Compound & System & Theory & Remark & Shortest bond from adsorbate Cl to surface Zr [Å] & Shortest bond from adsorbate Mo to surface O [Å] & Largest Mo-Cl bond length change upon adsorption [Å] & Largest Mo-O bond length change upon adsorption [Å] \\
\hline
MoOCl4 adsorbed on bare monoclinic ZrO2(-111) & coverage 0.75 per nm², intact & r2SCAN+rVV10 & partly dissociated, with a bond stretched by over 18% & 2.56 & 1.83 & 0.413 & 0.013 \\